First-principles data

Task: estimate the DFT-r2SCAN result for substitutional antimony on an iridium site in a-Ir45Ta55 (mean across local environments, one per site) (remark: not checked against measurements; a learned potential made the glass; only 2 sites gave a value; sites were chosen for an easy hop of the host's atom).
Answer: energy gained on bringing an Ir vacancy from far away to a neighbouring site 0.30 eV and hopping barrier to a neighbouring vacant Ir site 0.39 eV